Calculated properties

formula	symmetry	case	functional	remark	result	experimental value
tetragonal Ga7P2As5	I-4m2, no. 119	neutral arsenic vacancy (V(As)) (site 2 of 3), supercell of 28 atoms	PBEsol	doubtful	net spin magnetisation per cell 0.427 μ_B; maximum spin magnetic moment on a single atom 0.042 μ_B	-
cubic Ti3AuH3	Pm-3n, no. 223	neutral gold vacancy (V(Au)), relative to the pure elements, supercell of 28 atoms	r2SCAN	-	formation enthalpy 3.6 eV	-
monoclinic Cu2B2SSe3	C2, no. 5	zinc-on-copper substitution (Zn(Cu)), 1 in every 8 substituted	HSE06	-	theoretical widest gap in the density of states around EF 2.104 eV; theoretical gap between the highest occupied and lowest unoccupied levels 0.000 eV	-
tetragonal GaAl4As2Sb3	I-4m2, no. 119	-	HSE06	-	volume 27 Å³ per atom	-
orthorhombic Hf5ZrC2P2	Amm2, no. 38	-	PET-OMAD-S (machine-learned potential)	-	enthalpy of formation -1.1 eV atom⁻¹	-
Na3MoO3F3	R3	neutral Na vacancy (site 3 of 3), 30-atom cell, from the pure elements	r2SCAN+D3(BJ)-ATM	-	formation enthalpy 6.1 eV	-
tetragonal Fe7Si	I4/mmm, no. 139	-	r2SCAN	-	net spin moment 2.1 Bohr magnetons per atom	-
monoclinic VAlO3	P2_1/m, no. 11	(100) surface plane, 9.8 Å thick film	PBEsol+U	not the ground state	maximum spin magnetic moment on a single atom 1.958 μ_B	-
AgZnPO4	I-4	(100) surface, 12.8 Å film	HSE06	-	γ_surf 0.5 J m-2	-
orthorhombic HfPtSi	Pnma, no. 62	copper-on-silicon substitution (Cu(Si)), 1 in every 8 substituted	PBEsol	-	substitution energy 1.9 eV	-
Bi2Sb2Te3	R-3m	(11-20) surface, 8.7 Å film	PBEsol+D3(BJ)	doubtful: it includes the strain energy of another functional's geometry	γ_surf 0.7 J m-2	-
Nb8Al	Fmmm	-	PBEsol	-	density of electronic states g(E) within roughly 0.4 eV on either side of the Fermi level 1.042 states/eV per atom; Hill-averaged shear modulus GH 53.53 GPa; polycrystalline Young's modulus (Hill) 145.8 GPa; Voigt-Reuss-Hill Poisson ratio ν_VRH 0.362	-
monoclinic InGa2P2Sb	Cm, no. 8	neutral phosphorus vacancy (V(P)) (next to 2 Ga and 2 In), supercell of 36 atoms	PBEsol	-	theoretical gap between the highest occupied and lowest unoccupied levels 0.000 eV	-
Zr3Ru4Ga	P4/mmm	neutral Ga-on-Zr antisite (8-fold site), 32-atom cell, from the pure elements	r2SCAN	-	formation enthalpy 0.6 eV	-
rhombohedral BaPtZnIn	R3m, no. 160	(11-20) surface plane, 9.0 Å thick film	vdW-DF-cx	-	work function Φ 3.3 eV	-
monoclinic GeSiO4	P2_1/c, no. 14	neutral oxygen vacancy (V(O)) (next to 1 Ge and 2 Si), supercell of 36 atoms	r2SCAN	-	mean outward NN displacement Δr around the defect -0.032 Å; largest displacement of a host atom 0.301 Å	-
orthorhombic In3Al2N2P3	Imm2, no. 44	(100) surface plane, 5.6 Å thick film	HSE12s	-	theoretical lowest direct bandgap 1.083 eV	-
tetragonal ZnIn2Se4	I4_1/amd, no. 141	gallium-on-zinc substitution (Ga(Zn)), 1 in every 4 substituted	PBEsol	-	density of electronic states g(E) within roughly 0.4 eV on either side of the Fermi level 0.133 states/eV per atom	-
Cd2HgZnS4	P1	neutral S vacancy (next to 3 Cd and 1 Zn), 32-atom cell	r2SCAN	-	mean outward NN displacement Δr around the defect -0.276 Å; largest displacement of a host atom 0.572 Å	-
tetragonal Co5InAl4	P4/mmm, no. 123	(101) surface plane, 11.1 Å thick film	optPBE-vdW	-	work function Φ 4.2 eV	-
cubic Ti4Co7Ge6	Im-3m, no. 229	zirconium-on-titanium substitution (Zr(Ti)), 1 in every 8 substituted	PBEsol	-	density of electronic states g(E) within roughly 0.4 eV on either side of the Fermi level 0.736 states/eV per atom	-
orthorhombic LiO3	Imm2, no. 44	(010) surface plane, 12.4 Å thick film	LDA	-	density of electronic states g(E) within roughly 0.2 eV on either side of the Fermi level 0.193 states/eV per atom	-
orthorhombic HfGe	Cmcm, no. 63	(100) surface plane, 9.3 Å thick film	HSE06	doubtful: it includes the strain energy of another functional's geometry	γ_surf 2.1 J m-2	-
Ti2AlO5	Cmcm	(001) surface, 4.8 Å film	LDA	-	theoretical E_gap 0.0 eV	-
orthorhombic InGaSb2	Pmc2_1, no. 26	(110) surface plane, 3.9 Å thick film	HSE06	-	theoretical lowest direct bandgap 2.103 eV	bulk Ga0.5In0.5Sb (alloy, F-43m): band gap 0.34 eV
La5As4S	I4/mmm	(110) surface, 12.1 Å film	HSE06	-	work function Φ 3.0 eV	-
monoclinic CsAuSe3	C2/c, no. 15	(001) surface plane, 14.1 Å thick film	r2SCAN+SOC	-	theoretical E_gap 1.8 eV	-
trigonal Ba3MgTaNbO9	P3m1, no. 156	neutral barium vacancy (V(Ba)) (site 1 of 3), supercell of 30 atoms	PBEsol+SOC	-	net spin magnetisation per cell 1.983 μ_B; maximum spin magnetic moment on a single atom 0.321 μ_B; maximum on-site orbital magnetic moment (absolute value) 0.004 μ_B	-
CdHg5S2Te4	P3m1	Sb substituting for Te (site 3 of 4), 1 in 12	r2SCAN	-	substitution energy 1.0 eV	-
rhombohedral Zr2Ti3Ir	R-3m, no. 166	hafnium-on-titanium substitution (Hf(Ti)), 1 in every 12 substituted	r2SCAN	-	length of lattice vector a 5.616 Å; cell parameter along the c axis 12.22 Å; average distance from the impurity site to the 12 nearest atoms 2.972 Å; ΔV/V (per-atom volumes) 1.308 %	-
hexagonal Sc3Ir2In3	P-62m, no. 189	neutral scandium-on-iridium antisite (Sc(Ir)), supercell of 24 atoms	LDA	-	density of electronic states g(E) within roughly 0.4 eV on either side of the Fermi level 0.616 states/eV per atom	-
Nb3AlC2N2	P3m1	neutral Nb vacancy (next to 4 C), 32-atom cell, from the pure elements	PET-OMAD-S (machine-learned potential)	-	formation enthalpy 3.9 eV	-